* Fr2ScInCl6 (space group Fm-3m), neutral Sc interstitial, 30-atom cell: SCAN+rVV10 net spin magnetisation per cell 3 Bohr magnetons, maximum spin magnetic moment on a single atom 0.997 Bohr magnetons
* Ba2ScTaO6 (space group Amm2), neutral Sc-on-Ba antisite, 30-atom cell, from the pure elements: HSE06 (remark: doubtful: it includes the strain energy of another functional's geometry) formation enthalpy 0.8 eV
* SrO (strontium monoxide) (space group P42/mnm): r²SCAN+D4 theoretical VBM–CBM gap 2.7 eV [measured: SrO (Fm-3m): band gap = 5.77 eV]
* NaMgCuF6 (sodium magnesium copper fluoride) (space group P312), (11-20) face, 7.7 Å slab: GGA-PBEsol EA 7.5 eV
* Ba4Si2Te7S (space group Pm): SCAN effective mass of electrons 0.52 m0
* Zr2PbC MAX phase, neutral Zr_Pb, pure-element reservoirs, 32-atom supercell: MACE-MPA-0 (machine-learned potential) formation enthalpy 0.7 eV
* AgAlO2 (silver aluminium oxide) (space group P63/mmc), Nb_Al, 1 out of 8: HSE06 theoretical gap between the highest occupied and lowest unoccupied levels 1.249 eV
* FrAsH (space group C2/m): r²SCAN direction-averaged hole mass mh (harmonic mean) 0.650 m0
* In2GaAlAs4 (indium gallium aluminum arsenide) (space group R3m), Si_Al, 1 out of 4: LDA (remark: doubtful: it includes the strain energy of another functional's geometry) energy of substitution 1.5 eV
* Ti3W3Al2C4 (titanium tungsten aluminum carbide) (space group P3m1), neutral V_C (site 4 of 4), 48-atom supercell: r²SCAN density of states within about 0.4 eV of the Fermi energy 0.477 states/eV per atom
* K5AuCl4 (potassium gold chloride) (space group C2/m), (010) face, 8.9 Å slab: HSE06 EA 1.3 eV
* Hf2PdNiSi4 (space group Pm), neutral Pd-on-Si antisite (site 3 of 4), 32-atom cell: r²SCAN mean outward NN displacement Δr around the defect 0.054 angstrom, max. displacement of host atoms 0.229 angstrom